First-principles data

crystalline MgCl2 in R-3m, etch reaction MgCl2(s) + 2 SMe2(g) → MgCl2(SMe2)2(g) by HSE06-D3(BJ)//r2SCAN+rVV10 (remark: only r2SCAN+rVV10 has a lab check's verdict) => overall reaction energy per atom removed 0.80 eV